Calculated properties

r2SCAN run on CoPd2Se4 (No. 12) finished: volume = 18.1 Å³/atom
r2SCAN run on Fe3Ni8 (No. 12), (110) surface plane, slab thickness = 9.5 Å finished: net magnetic moment = 1.37 μB/atom
r2SCAN+D3(BJ) run on LaSc3I4Br4 (Cm) finished: formation energy = -1.77 eV/atom
rev-vdW-DF2 run on Ga3Bi2SbSe6Te3 (No. 157) finished: volume = 26.9 Å³/atom
r2SCAN run on Fe3As (No. 194), (10-10) surface plane, slab thickness = 13.0 Å finished: density of states within about 0.2 eV of the Fermi level = 0.545 states/eV per atom, spin polarisation near the Fermi level = -30.73 %, largest spin moment on one atom = 2.899 μB
PET-OMat-S (machine-learned potential) run on Sc4ZrCu5 (P4/mmm), neutral Zr-on-Sc antisite (site 1 of 2), 40-atom cell, from the pure elements finished: formation energy = 0.32 eV
mTASK run on Zr2CoGe2 (No. 12) finished: density of states within about 0.4 eV of the Fermi level = 0.584 states/eV per atom
HSE06 run on Pd2Ni (No. 139), (100) surface plane, slab thickness = 5.4 Å finished: density of states within about 0.2 eV of the Fermi level = 0.334 states/eV per atom, spin polarisation near the Fermi level = -36.12 %, largest spin moment on one atom = 1.380 μB
LDA run on K2Mn3S4 (P2/c), neutral K vacancy (site 2 of 2), 36-atom cell (remark: not the ground state) finished: net spin moment of the cell = 59 μB, largest spin moment on one atom = 4.492 μB
AM05 run on triclinic CuWO4 (P-1), Sc substituting for W, 1 in 4 (remark: not the ground state; doubtful: it includes the strain energy of another functional's geometry) finished: substitution energy = 1.20 eV
HSE06 run on PdNiSn4 (No. 123), (101) surface plane, slab thickness = 11.0 Å (remark: doubtful: it includes the strain energy of another functional's geometry) finished: surface energy = 0.61 J/m2
OFR2 run on Ta5CdSe12 (No. 8), dopant pair: middle finished: density of states within about 0.4 eV of the Fermi level = 0.515 states/eV per atom